Calculated properties

Within DFT-HSE06, V2MoSe6 (P-1) (remark: doubtful: it includes the strain energy of another functional's geometry) is found to have a formation energy per atom of -0.68 eV/atom. Hf2NbSe3Te3 (P3m1) was studied in rSCAN (remark: doubtful: it includes the strain energy of another functional's geometry), where its formation energy per atom equals -1.05 eV/atom. Hf6CuTe2 (P-62m) was studied in DFT-PBEsol, where its formation energy per atom equals -0.42 eV/atom. YPt2Sn2 (I4/mmm) was studied in DFT-PBEsol, where its formation energy per atom equals -0.65 eV/atom. Within SevenNet-0 (machine-learned potential), Zr5BSn3 (P63/mcm) is found to have a formation energy per atom of -0.69 eV/atom. CoIr3Ge2 (P3m1) was studied in OFR2 (remark: doubtful: it includes the strain energy of another functional's geometry), where its formation energy per atom equals -0.07 eV/atom. TaTiRh2 (P4/mmm) was studied in DFT-r2SCAN, where its formation energy per atom equals -0.56 eV/atom. Bi2FeAlO6 (P4/mmm) was studied in OFR2 (remark: doubtful: it includes the strain energy of another functional's geometry), where its formation energy per atom equals -1.60 eV/atom.